First-principles data

formula & system & method & remark & result \\
\hline
α-cristobalite SiO$_2$(101) surface with 4.9 single silanol groups per nm² & B atom (in BCl2; bonded to 2 Cl, and to O of the surface) of the adsorbed product of the step O-H* + BCl3 → O-BCl2* + HCl, areal coverage of 0.61 per square nanometer & HSE06 ΔSCF on r2SCAN+rVV10 geometries & its lab check passed, but had no case like this; the product may have lower forms & B 1s XPS peak position on a binding-energy scale zeroed at the adsorbate-free surface's vacuum level and calibrated with one measured line 199.24 eV \\
pristine Cu(111) & B atom (bonded to 2 Cl, and to 2 Cu of the surface) of intact adsorbed BCl2, areal coverage of 1.14 per square nanometer & PBEsol ΔSCF on r2SCAN+rVV10 geometries & its lab check passed, but had no case like this & E$_B$(B 1s) (E$_F$ = 0, calibrated to one experimental line) 190.53 eV \\
hydroxylated α-Al2O3(0001), with 15.3 bridging OH per nm² & B atom (bonded to 3 H, and to O of the surface) of intact adsorbed BH3, coverage 0.73 per nm² & r2SCAN ΔSCF on r2SCAN+rVV10 geometries & its lab check passed, but had no case like this & B 1s XPS peak position on a binding-energy scale zeroed at the adsorbate-free surface's vacuum level and calibrated with one measured line 193.26 eV \\
bare RuAl(110) & B atom (bonded to 3 F, and to 2 Ru of the surface) of intact adsorbed BF3, coverage 1.00 per nm² & RPBE ΔSCF on r2SCAN+rVV10 geometries & its lab check passed, but had no case like this & E$_B$(B 1s) (E$_F$ = 0, calibrated to one experimental line) 192.97 eV \\